1. monoclinic GdTiNbO6 (P21/c, #14): r2SCAN meta-GGA cell volume per atom 12 Å^3/atom
2. orthorhombic Ba3O2Te (Immm, #71): RPBE RPBE Ead(H2O) -0.61 eV
3. monoclinic PbIn16Se7S16 (51-1) (C2, #5): r2SCAN meta-GGA (remark: may be polar) surface energy γ 0.4 J m-2
4. ZrAuCd (Pnma): r2SCAN meta-GGA (remark: the magnetic order is undecided) total magnetic moment per atom 0.0 Bohr magnetons per atom
5. Li2PdPtIn (R3m): r2SCAN meta-GGA bulk elastic modulus 93 GPa
6. Mg7Sn9F48 (R-3): r2SCAN meta-GGA shear elastic modulus 26 GPa, elastic modulus 55 GPa
7. CoIr2Pd (R3m): r2SCAN meta-GGA total magnetic moment per atom 0.0 Bohr magnetons per atom
8. monoclinic CoGaAl2O6 (P2/c, #13): r2SCAN meta-GGA cell volume per atom 9 Å^3/atom